{"compound": "fluorinated silicate glass (SiOF) containing 7 at.% F (Si36F8O68 cell)", "system": "reaction Si-F + NH3 → Si-NH2 + HF of one molecule with one Si-F bond, at one 1.58 Å bond picked as typical, with the attacked Si bonded to F at 1.58, O at 1.60, O at 1.61 and O at 1.61 Å, and the leaving F to 1 Si, in the product", "method": "r2SCAN+rVV10", "remark": "the glass is a bond-switching model", "distance between the attacked Si and the N of the molecule [angstrom]": 1.68}
{"compound": "cyclo[CCCH2CCCHCHCH]* ⟶ CH2CCCHCHCHCC* on IrAl(110) with mixed Al/Ir termination", "method": "RPBE//rev-vdW-DF2", "remark": "the barrier may be too low, as DFT didn't follow the whole path", "E_a from the adsorbed reactant [eV]": 1.05}
{"compound": "MoO(OH)Cl adsorbed on Mo/N-terminated β-Mo2N(001)", "method": "rev-vdW-DF2", "Bader net charge Q_ads [e]": -1.12, "work-function difference between the surface with and without the adsorbate, one adsorbate per 1.08 nm² [eV]": 0.29, "highest harmonic wavenumber of the adsorbate [1/cm]": 3624}
{"compound": "amorphous gallium zinc oxide with an atomic Ga:Zn ratio of 1:5", "system": "O atom (of a hydroxyl; neighbours Zn at 2.00 Å (which has 4 O), Zn at 2.11 Å (4 O), Zn at 2.14 Å (4 O); H at 0.972 Å; 0.97 Å from the defect) at interstitial H (charge +1; as a hydroxyl; nearest metals Zn at 2.4 Å, Zn at 2.5 Å, Zn at 2.5 Å, Zn at 2.6 Å and Zn at 2.6 Å)", "method": "LAK ΔSCF on r2SCAN geometries", "remark": "a learned potential made the glass; without the cell's charged background, about 0.2 eV higher per unit of positive charge", "O 1s BE shift vs. mean O BE of the defect-free film [eV]": 1.62}
{"compound": "B-for-Si substitution at the CSL interface of tetragonal MoSi2(110) and TiN(111) (Ti-terminated)", "system": "1 solute per 0.71 nm², 4:9 surface unit cell match, twist angle 0.1°, TiN strain 0.9% and 0.6%", "method": "r²SCAN", "remark": "not checked against measurements; an idealized interface, with no sites tried inside the TiN; the conductor would break within itself first", "free-surface segregation energy E_seg^FS (solute on the TiN fracture surface, referenced to a substitutional site in bulk MoSi2, negative if bound) [eV]": 0.18}
{"compound": "silicon (100)-(2×1) with a single hydrogen on each dimer atom", "system": "etch step (*Si)SiH3 + *Si-H → *Si-*Si + SiH4(g), where the two that stay were already bonded before the step (SiH4 leaving, with a neighbour's H; once the site has reacted with 2 H2), lateral cell area of 1.18 nm²", "method": "r2SCAN+rVV10", "remark": "this method missed its lab check on desorption; a better way to the gas may need less", "E_des of the gaseous product [eV]": 0.07}
{"compound": "an adlayer of atomic I on Rh(111)", "system": "1.01 nm² cell", "method": "r2SCAN+rVV10//rev-vdW-DF2", "remark": "the slab's lower magnetic state isn't used", "average formation energy per adsorbate at a coverage of 1.0 nm⁻², relative to gas-phase I2 [eV]": -2.57, "average formation energy per adsorbate at a coverage of 2.0 nm⁻², relative to gas-phase I2 [eV]": -2.56, "average formation energy per adsorbate at a coverage of 3.0 nm⁻², relative to gas-phase I2 [eV]": -2.55, "average formation energy per adsorbate at a coverage of 4.0 nm⁻², relative to gas-phase I2 [eV]": -2.53, "average formation energy per adsorbate at a coverage of 5.0 nm⁻², relative to gas-phase I2 [eV]": -2.40, "average formation energy per adsorbate at a coverage of 6.0 nm⁻², relative to gas-phase I2 [eV]": -2.23}
{"compound": "gas-phase dissociation Ti(NH2)2(NMe2)2 → Ti(NH2)(NMe2)2 + NH2", "method": "r2SCAN-D4//ωB97X-D3(BJ)", "remark": "not checked against measurements", "bond strength (BDE, 0 K) [eV]": 3.75}